Formula & Theory & Remark & Mean coordination by solid-angle shells & Mean bond length by solid-angle shells [Å] \\
\hline
glassy Co$_{60}$B$_{26}$Y$_{14}$ & r²SCAN & a learned potential made the glass; the density missed its lab check & 11.320 & 2.513 \\
glassy Co$_{71}$W$_{15}$Zr$_{14}$ & r²SCAN & a learned potential made the glass; the density missed its lab check & 12.370 & 2.65 \\
amorphous Fe78B15Zr7 & r²SCAN & a learned potential made the glass; the density missed its lab check & 12.230 & 2.549 \\
glassy Fe$_{67}$P$_{17}$Y$_{16}$ & r²SCAN & a learned potential made the glass; the density missed its lab check & 11.640 & 2.726 \\
glassy Cu$_{75}$Zr$_{25}$ & r²SCAN & a learned potential made the glass; the density missed its lab check & 11.963 & 2.71 \\
glassy Co$_{89}$Y$_{11}$ & r²SCAN & a learned potential made the glass; the density missed its lab check & 12.310 & 2.616 \\
glassy Fe$_{57}$B$_{23}$Nb$_{11}$Mo$_9$ & r²SCAN & a learned potential made the glass; the density missed its lab check & 11.927 & 2.533 \\
glassy Fe$_{61}$B$_{33}$Ta$_6$ & r²SCAN & a learned potential made the glass; the density missed its lab check & 11.860 & 2.424 \\
glassy Ni$_{79}$Hf$_{14}$Si$_7$ & r²SCAN & a learned potential made the glass; the density missed its lab check & 12.170 & 2.557 \\
glassy Fe$_{54}$B$_{30}$Co$_{16}$ & r²SCAN & a learned potential made the glass; the density missed its lab check & 11.975 & 2.398 \\
glassy Ni$_{59}$Ti$_{25}$Nb$_9$Zr$_7$ & r²SCAN & a learned potential made the glass; the density missed its lab check & 12.203 & 2.677 \\
glassy Co$_{61}$Ga$_{20}$Zr$_{19}$ & r²SCAN & a learned potential made the glass; the density missed its lab check & 12.100 & 2.67 \\